DFT results

gas-phase reaction SnF3(OH) → SnF3 + OH
functional: CCSD(T)//PBE0-D3(BJ)
remark: not checked against measurements
reaction enthalpy for bond cleavage at 298 K: 365.7 kJ/mol

gas-phase reaction CHI3 → CHI2 + I
functional: CCSD(T)//PBE0-D3(BJ)
reaction enthalpy for bond cleavage at 298 K: 188.8 kJ/mol

the gas-phase reaction BMe3(NH2Me) → BMe3 + MeNH2
functional: ωB97M(2)//PBE0-D3(BJ)
remark: this method missed its lab check
reaction enthalpy for bond cleavage at 298 K: 77.6 kJ/mol

the gas-phase reaction PbBr → Pb + Br
functional: ωB97M(2)//PBE0-D3(BJ)
remark: spin-orbit coupling is treated only roughly
reaction enthalpy for bond cleavage at 298 K: 260.3 kJ/mol

gas-phase reaction PCl2 → PCl + Cl
functional: r2SCAN-D4//PBE0-D3(BJ)
reaction enthalpy for bond cleavage at 298 K: 330.0 kJ/mol

gas-phase reaction BHI2 → BHI + I
functional: ωB97M-V//PBE0-D3(BJ)
remark: not checked against measurements
reaction enthalpy for bond cleavage at 298 K: 337.8 kJ/mol
reaction Gibbs energy, ΔrG, at T = 298 K and p = 1 bar: 298 kJ/mol
reaction Gibbs energy, ΔrG, at T = 500 K and p = 1 bar: 271 kJ/mol
reaction Gibbs energy, ΔrG, at T = 700 K and p = 1 bar: 243 kJ/mol

gas-phase reaction B(nPr)Cl2 → BCl2 + nPr
functional: CCSD(T)//PBE0-D3(BJ)
remark: not checked against measurements
reaction enthalpy for bond cleavage at 298 K: 428.9 kJ/mol

gas-phase reaction Ir(thd)(CO)2 → Ir(CO)2 + thd, thd: 2,2,6,6-tetramethyl-3,5-heptanedionato
functional: PBE0-D3(BJ)
remark: not checked against measurements; spin-orbit coupling is treated only roughly
reaction enthalpy for bond cleavage at 298 K: 444.2 kJ/mol
entropy of reaction at 298 K and 1 bar: 225 J/(mol K)

gas-phase reaction Rh(thd)(cod) → Rh(cod) + thd, cod: 1,5-cyclooctadiene, thd: 2,2,6,6-tetramethyl-3,5-heptanedionato
functional: ωB97M-V//PBE0-D3(BJ)
remark: not checked against measurements
reaction enthalpy for bond cleavage at 298 K: 429.0 kJ/mol
reaction Gibbs energy, ΔrG, at T = 298 K and p = 1 bar: 356 kJ/mol
reaction Gibbs energy, ΔrG, at T = 500 K and p = 1 bar: 305 kJ/mol
reaction Gibbs energy, ΔrG, at T = 700 K and p = 1 bar: 254 kJ/mol

gas-phase reaction Mg(SiMe3)Cl → MgCl + SiMe3
functional: ωB97M-V//PBE0-D3(BJ)
remark: not checked against measurements
reaction enthalpy for bond cleavage at 298 K: 245.6 kJ/mol
reaction Gibbs energy, ΔrG, at T = 298 K and p = 1 bar: 199 kJ/mol
reaction Gibbs energy, ΔrG, at T = 500 K and p = 1 bar: 166 kJ/mol
reaction Gibbs energy, ΔrG, at T = 700 K and p = 1 bar: 134 kJ/mol

gas-phase reaction ScFCl2 → ScCl2 + F
functional: ωB97M(2)//PBE0-D3(BJ)
remark: not checked against measurements
reaction enthalpy for bond cleavage at 298 K: 647.5 kJ/mol

the gas-phase reaction AlMe2Cl(NCMe) → AlMe2Cl + MeCN, NCMe: acetonitrile
functional: r2SCAN-D4//PBE0-D3(BJ)
remark: this method missed its lab check
reaction enthalpy for bond cleavage at 298 K: 86.9 kJ/mol